With r2SCAN with HSE06 band edges, we obtain for a F_O center in CaH2P2O7 (C2/c) (8f (0.09, 0.24, 0.6), growth conditions giving the lowest defect formation energy) a defect formation energy ΔHD,q (q = +1, EF = EV) of -2.52 eV, a defect formation energy ΔHD,q (q = 0, EF = EV) of 2.91 eV and a defect formation energy ΔHD,q (q = -1, EF = EV) of 7.06 eV.
With r2SCAN with HSE06 band edges, we obtain for a Mg_i center in HT-clinoenstatite MgSiO3 (growth conditions giving the lowest defect formation energy) (remark: further charges may be stable) a defect formation energy ΔHD,q (q = +2, EF = EV) of -5.01 eV and a defect formation energy ΔHD,q (q = 0, EF = EV) of 7.58 eV.
With r2SCAN with HSE06 band edges, we obtain for a V_O center in Al3O3N (R-3m) (growth conditions giving the lowest defect formation energy) a defect formation energy ΔHD,q (q = +2, EF = EV) of -3.07 eV, a defect formation energy ΔHD,q (q = +1, EF = EV) of -0.91 eV, a defect formation energy ΔHD,q (q = 0, EF = EV) of 1.67 eV, a defect formation energy ΔHD,q (q = -1, EF = EV) of 7.37 eV and a defect formation energy ΔHD,q (q = -2, EF = EV) of 13.56 eV.
With r2SCAN with HSE06 band edges, we obtain for Sn on Ag's site in Ag2BeSnS4 (I-4) (site 2c at 0 0.5 0.25, in the growth that favours it most) a defect formation energy ΔHD,q (q = +3, EF = EV) of -0.22 eV, a defect formation energy ΔHD,q (q = +2, EF = EV) of -0.03 eV, a defect formation energy ΔHD,q (q = +1, EF = EV) of 0.37 eV, a defect formation energy ΔHD,q (q = 0, EF = EV) of 2.34 eV and a defect formation energy ΔHD,q (q = -1, EF = EV) of 3.95 eV.